First-principles data

formula  symmetry  method  result
PbMgAcI  R$\bar{3}$m  HSE06  theoretical minimum direct band gap 1.31 eV; theoretical fundamental gap including spin–orbit effects 0.61 eV; theoretical lowest direct bandgap including spin-orbit interaction 1.19 eV
GdCmS$_{3}$  Pnma  r²SCAN  theoretical minimum direct band gap 1.11 eV
PtBa$_{2}$O$_{4}$  I4$_{1}$/acd  HSE06  theoretical minimum direct band gap 1.13 eV; theoretical fundamental gap including spin–orbit effects 1.15 eV; theoretical lowest direct bandgap including spin-orbit interaction 1.15 eV
anticotunnite Rb$_{2}$S  -  HSE06  theoretical minimum direct band gap 3.12 eV; theoretical fundamental gap including spin–orbit effects 3.12 eV
MnAg$_{2}$SiSe$_{4}$  I$\bar{4}$2m  r2SCAN+rVV10  theoretical minimum direct band gap 1.23 eV
Fe$_{2}$Mn$_{2}$Li$_{8}$O$_{11}$  P1  HSE06  theoretical minimum direct band gap 2.59 eV
C$_{11}$H$_{8}$N$_{2}$  P$\bar{1}$  r2SCAN+rVV10  theoretical minimum direct band gap 2.61 eV
CoNi$_{2}$AgF$_{8}$  Cmmm  HSE06  theoretical minimum direct band gap 0.54 eV
AlGaBaS$_{4}$  P4/nbm  HSE06  theoretical minimum direct band gap 4.18 eV; theoretical fundamental gap including spin–orbit effects 3.77 eV
Al$_{2}$TlNaCl$_{8}$  R$\bar{3}$  r2SCAN+rVV10  theoretical minimum direct band gap 5.86 eV; theoretical fundamental gap including spin–orbit effects 5.15 eV
C23H12OS2  C2  HSE06  theoretical minimum direct band gap 1.33 eV; theoretical fundamental gap including spin–orbit effects 1.29 eV
YO$_{4}$N  Pcca  HSE06  theoretical minimum direct band gap 4.58 eV; theoretical fundamental gap including spin–orbit effects 4.53 eV
MgK$_{6}$S$_{4}$  P6$_{3}$mc  r2SCAN+rVV10  theoretical minimum direct band gap 2.70 eV
Np$_{2}$NaCs$_{3}$Se$_{6}$  C2/m  HSE06  theoretical minimum direct band gap 2.33 eV
K$_{2}$AlF$_{5}$·H$_{2}$O  Cmcm  HSE06  theoretical minimum direct band gap 8.35 eV; theoretical fundamental gap including spin–orbit effects 8.35 eV
Cr$_{2}$GaTlO$_{8}$  P$\bar{3}$m1  HSE06  theoretical minimum direct band gap 3.92 eV; theoretical fundamental gap including spin–orbit effects 3.88 eV; theoretical lowest direct bandgap including spin-orbit interaction 3.88 eV
C2H3N  Cmc21  HSE06  theoretical minimum direct band gap 8.18 eV; theoretical fundamental gap including spin–orbit effects 7.90 eV
C$_{17}$H$_{17}$ClN$_{2}$O$_{3}$  P$\bar{1}$  HSE06  theoretical minimum direct band gap 3.48 eV; theoretical fundamental gap including spin–orbit effects 3.48 eV
Cs(NH3)2NH2  C2221  HSE06  theoretical minimum direct band gap 3.61 eV; theoretical fundamental gap including spin–orbit effects 3.61 eV
Cs2NaMoCl6 double perovskite  Fm-3m  HSE06  theoretical minimum direct band gap 3.61 eV
TiRuTe  F-43m  HSE06  theoretical minimum direct band gap 1.96 eV; theoretical fundamental gap including spin–orbit effects 1.63 eV; theoretical lowest direct bandgap including spin-orbit interaction 1.93 eV
Sr$_{8}$P$_{5}$F  I$\bar{4}$  HSE06  theoretical minimum direct band gap 1.70 eV; theoretical fundamental gap including spin–orbit effects 1.69 eV
chalcopyrite ZnGeSb$_{2}$  I$\bar{4}$2d  HSE06  theoretical minimum direct band gap 0.60 eV; theoretical fundamental gap including spin–orbit effects 0.38 eV; theoretical lowest direct bandgap including spin-orbit interaction 0.38 eV
C$_{6}$H$_{10}$S$_{2}$  P2$_{1}$/c  HSE06  theoretical minimum direct band gap 4.52 eV; theoretical fundamental gap including spin–orbit effects 4.52 eV
C$_{2}$H$_{8}$N$_{4}$O$_{6}$Zn  P$\bar{1}$  HSE06  theoretical minimum direct band gap 5.90 eV; theoretical fundamental gap including spin–orbit effects 5.86 eV
VNbBaO$_{6}$  P3  HSE06  theoretical minimum direct band gap 4.31 eV; theoretical fundamental gap including spin–orbit effects 4.21 eV
C$_{3}$H$_{8}$O$_{6}$P$_{2}$Zn  P2$_{1}$/c  HSE06  theoretical minimum direct band gap 7.07 eV; theoretical fundamental gap including spin–orbit effects 7.07 eV
RbCaCuCl4  P21/m  HSE06  theoretical minimum direct band gap 4.54 eV; theoretical fundamental gap including spin–orbit effects 4.43 eV
C$_{22}$H$_{24}$CoN$_{4}$O$_{8}$  P$\bar{1}$  HSE06  theoretical minimum direct band gap 4.01 eV
NaSi$_{2}$N$_{3}$  Cmc2$_{1}$  r²SCAN  theoretical minimum direct band gap 5.00 eV
MnGeOS  Pbca  r²SCAN  theoretical minimum direct band gap 1.06 eV
K$_{4}$GeO$_{4}$  P$\bar{1}$  GW (G0W0 from r2SCAN)  theoretical minimum direct band gap 5.73 eV; spectral weight of the quasiparticle peak at the VBM 0.77; Z factor at the conduction band edge 0.87; theoretical fundamental gap including spin–orbit effects 5.67 eV; theoretical lowest direct bandgap including spin-orbit interaction 5.73 eV